crystal; space group; functional; result
LaAl7N8; P4/mmm; PET-OMat-S (machine-learned potential); mean atomic volume 10 Å3/atom
monoclinic SnHfTe₂Se₂; C2, No. 5; PET-MAD-S 1.6+D3(BJ) (machine-learned potential); bulk elastic modulus 15 GPa